Computed values

With r²SCAN, we obtain for LaAuAl5 (space group P4/mmm) a nearest neighbours (Au–Al) of 2.64 Å, a nearest neighbours (Al–Al) of 2.86 Å and a nearest neighbours (La–Al) of 3.08 Å.
With r²SCAN, we obtain for HfTiRh2 (space group Fm-3m) a nearest neighbours (Hf–Rh) of 2.75 Å and a nearest neighbours (Ti–Rh) of 2.75 Å.
Calculations on Mg6AgIn2 (space group P-62m) with r²SCAN yield a nearest neighbours (Mg–Ag) of 2.79 Å and a nearest neighbours (Mg–In) of 2.99 Å.
With r²SCAN, we obtain for NaTlCd2O4 (space group I4/mmm) a nearest neighbours (Tl–O) of 2.21 Å, a nearest neighbours (Cd–O) of 2.33 Å and a nearest neighbours (Na–O) of 2.37 Å.